rhombohedral CaSc₂FeO₆ in R3̄, No. 148 was studied in SCAN, where its maximum site-projected spin moment equals 1.752 Bohr magnetons.